r2SCAN meta-GGA predicts that rhombohedral C1 Cl1 Gd2 (R$\bar{3}$m, no. 166) has a mean imaginary part of the interband dielectric function from 800 to 2500 nm of 9.6.

r2SCAN meta-GGA predicts that tetragonal Au4 Ca1 Ga4 (P4$_{2}$/nmc, no. 137) has a density of states at the Fermi level of 0.35 per eV per atom.

r2SCAN meta-GGA predicts that monoclinic As2 O6 Zn3 (P2$_{1}$/c, no. 14) has a calculated VBM–CBM gap of 4.17 eV.

r2SCAN+rVV10 predicts that monoclinic As1 Pd1 Se3 (P2$_{1}$/m, no. 11) has a cell volume per atom of 21.5 Å3/atom.

r2SCAN+rVV10 predicts that tetragonal Cl5 Rb3 Zn1 (I4/mcm, no. 140) has a splitting of the top two valence bands of 0.00 eV.

r2SCAN+U predicts that BaLaCr2O8 (C2) has a La NQCC (absolute value) of 113 MHz, a highest ν$_{NQR}$(La) of 24.1 MHz, an electric field gradient (EFG) V$_{zz}$ at chromium nuclei of -4.00 ×10²¹ V/m², a (V$_{xx}$ − V$_{yy}$)/V$_{zz}$ at the Cr site of 0.70, a Cr NQCC (absolute value) of 14.5 MHz and a highest ν$_{NQR}$(Cr) of 7.82 MHz.

r2SCAN meta-GGA gives hexagonal Ag2 Mg3 Y3 Zn1 (P$\bar{6}$2m, no. 189) an electric field gradient (EFG) V$_{zz}$ at silver nuclei of 5.26 ×10²¹ V/m², a (V$_{xx}$ − V$_{yy}$)/V$_{zz}$ at the Ag site of 0.00, an electric field gradient (EFG) V$_{zz}$ at zinc nuclei of 1.28 ×10²¹ V/m², a (V$_{xx}$ − V$_{yy}$)/V$_{zz}$ at the Zn site of 0.00, a Zn NQCC (absolute value) of 3.76 MHz and a highest ν$_{NQR}$(Zn) of 1.13 MHz.

r2SCAN meta-GGA gives monoclinic Pt1 Zr5 (Cm, no. 8) a Zr–Pt nearest-neighbor distance of 2.75 Å and a shortest Zr–Zr distance of 3.11 Å.

r2SCAN meta-GGA predicts that HfTi2InN (P4/mmm) has an average Bader charge of Hf of 1.28 e, an average Bader charge of Ti of 1.13 e, an average Bader charge of In of -1.47 e and an average Bader charge of N of -2.06 e.

r2SCAN+U gives orthorhombic Ac2 Cr1 Mn1 O6 (Cmmm, no. 65) a Mn–O nearest-neighbor distance of 1.90 Å, a Cr–O nearest-neighbor distance of 1.97 Å and an Ac–O nearest-neighbor distance of 2.76 Å.

r2SCAN meta-GGA gives monoclinic Ag2 Ba2 F7 (C2/m, no. 12) an Ag–F nearest-neighbor distance of 2.20 Å and a Ba–F nearest-neighbor distance of 2.52 Å.

r2SCAN meta-GGA predicts that HfFeB4 (Cmmm) has a ρλ along the worst axis of 32.5 ×10⁻¹⁶ Ω m².

r2SCAN shifted to the HSE06 gap predicts that cubic C3 O9 Tm2 (I2$_{1}$3, no. 199) (remark: 4f levels left out) has a static index of refraction (electronic only) of 1.63, an ion-clamped dielectric constant of 2.65, an index of refraction at 589 nm of 1.64, an Abbe coefficient of 62, a photon energy hν at the 1 per micron onset of direct absorption of 7.96 eV and a calculated onset energy in excess of the band gap E$_{g}$ of 0.08 eV.

r2SCAN+rVV10 predicts that monoclinic Be1 Br4 In1 Rb1 (P2$_{1}$/m, no. 11) has an electron effective mass along the b axis of 0.95 m_0, an effective mass of electrons at an angle of 18° to the crystallographic a axis of 2.0 m_0 and a m$_{e}$* (18° from c*) of 2.3 m_0.

r2SCAN+rVV10 gives triclinic C$_{18}$H$_{22}$NiO$_{14}$ (P$\bar{1}$, no. 2) a m$_{h}$* along a of 19 m_0.

r2SCAN meta-GGA predicts that GdCuO2 (R-3m) has an electron effective mass in the ab plane of 0.77 m_0 and a conduction-band effective mass along c of 2.0 m_0.

r2SCAN meta-GGA predicts that Ti4CSb2 (Pbam) has a 450 nm reflectance of 41 %, a 550 nm reflectance of 47 %, a 633 nm reflectance of 48 % and a 650 nm reflectance of 48 %.

r2SCAN meta-GGA gives YMgIn (P-62m) a L* of 82, an a* of -4, a CIELAB b* of 5 and a CIELAB chroma C* of 6.

r2SCAN+U+rVV10 predicts that rhombohedral Cl6 Fe1 Rb2 Tl1 (R$\bar{3}$m, no. 166) has a magnetic moment of 0.00 μB/atom.

HSE06 hybrid DFT gives TbVO4 (I41/amd) (remark: 4f levels left out) a calculated VBM–CBM gap of 4.49 eV.

HSE06 hybrid DFT predicts that Cd2PdF8 (C2/m) has a calculated lowest direct bandgap of 4.10 eV and a bandgap calculated with spin–orbit coupling (SOC) of 4.06 eV.

r2SCAN meta-GGA gives orthorhombic Ag3 Al8 Sr3 (Immm, no. 71) an E$_{f}$ of -0.25 eV atom⁻¹.

r2SCAN meta-GGA gives BaMgPt (P4/nmm) a mean Bader basin volume V$_{Bader}$ of Ba of 30.6 Å³, a mean Bader basin volume V$_{Bader}$ of Mg of 7.1 Å³ and a mean Bader basin volume V$_{Bader}$ of Pt of 43.8 Å³.

r2SCAN meta-GGA gives WCo2Rh (Ama2) an E$_{f}$ of -0.01 eV atom⁻¹.

r2SCAN+rVV10 predicts that Cs4ScPu3S8 (R-3m) has a Pu-site μ$_{spin}$ magnitude (incl. SOC) of 4.54 μB and a total spin magnetization with SOC of 14.54 μB per formula unit.

r2SCAN meta-GGA gives monoclinic Ce5 N6 Pa1 (C2/m, no. 12) a magnetic moment of 0.00 μB/atom.

HSE06 hybrid DFT gives Sr3Re2O9 (R-3m) a calculated VBM–CBM gap of 0.00 eV.

r2SCAN meta-GGA predicts that the 193Ir Mössbauer spectrum of Ca2RuIr3Ga4 (P-4m2) has an average isomer shift relative to Ir metal of 0.78 mm/s.

r2SCAN meta-GGA predicts that tetragonal Fe1 Ta6 V1 (I4/mmm, no. 139) (remark: metallic, and in good metals electrons carry most of the heat) has a bulk modulus divided by modulus of rigidity of 2.83, a longitudinal wave speed c$_{L}$ of 4.29 km/s, a S-wave velocity V$_{S}$ of 2.10 km/s, a mean acoustic wave velocity of 2.36 km/s, a Debye temperature θ$_{D}$ of 275 K and a κ$_{L}$,min of 0.73 W/m-K.

r2SCAN+rVV10 shifted to the HSE06 gap predicts that monoclinic K5 Pa1 S5 (C2/m, no. 12) has a static index of refraction (electronic only) of 1.97, an ion-clamped dielectric constant of 3.88, an index of refraction at 589 nm of 2.08, a long-wavelength Δn of 0.015, a birefringence Δn at 589 nm of 0.041 and an Abbe coefficient of 10.

r2SCAN meta-GGA gives AcBeGeH (P3m1) a hole effective mass in the ab plane of 0.22 m_0 and a c-axis hole mass m$_{h}$,c of 0.75 m_0.

r2SCAN shifted to the HSE06 gap predicts that monoclinic Ba1 F6 Sb1 (C2/m, no. 12) has a calculated onset energy in excess of the band gap E$_{g}$ of 0.00 eV, a photon energy hν at the 10 per micron onset of direct absorption of 1.67 eV and a coefficient of direct absorption for 589 nm light of 0.00 per μm.